First-principles data

At the DFT (PBEsol) level, a neutral Ge-on-Si antisite (Ge_Si) in SiGe (space group Imm2, #44) (32-atom cell, Ge-rich) shows a formation energy of 0.22 eV.